HSE06 predicts that a Mn-for-Sn substitution (Mn_Sn) in cassiterite (SnO₂) (charge 0, spin 3/2, about D2h symmetry, nucleus: Sn with 6 O at 2.05 to 2.09 Å, 3.67 Å from the atom with the most spin, mean of 4 alike) (remark: the isotropic part lacks core polarization) has an a_iso(¹¹⁹Sn) of -15.4 MHz and an anisotropic ¹¹⁹Sn hyperfine coupling constant b (A∥ = a + 2b) of -0.88 MHz.